First-principles data

crystal; space group; system; functional; ε∞ used in AMSET
Cu2MgSiTeSe3; #8; -; perturbation theory (r²SCAN); 7.7
SiAsS; #2; -; perturbation theory (r²SCAN); 6.7
zinc-blende CdS; F-43m; temperature: 300, bands: hse06, carriers: holes, doping: 19; perturbation theory (r²SCAN); 5.5
Mg2CdSeS2; #36; -; perturbation theory (r²SCAN); 4.5
ordered Hg0.25Zn0.75S; #31; -; perturbation theory (r²SCAN); 6.0
Mg2In2Se5; #164; -; perturbation theory (r²SCAN); 6.3
Sc3InSe6; #146; -; perturbation theory (r²SCAN); 9.2
Sc2TeS2; #71; -; perturbation theory (r²SCAN); 8.8
MgCdZn2Te4; #121; -; perturbation theory (r²SCAN); 6.9
Zn2AsI; #122; -; perturbation theory (r²SCAN); 7.0
As2Te2S; #166; -; perturbation theory (r²SCAN); 28.2
Mg2SnGeP4; #82; -; perturbation theory (r²SCAN); 8.3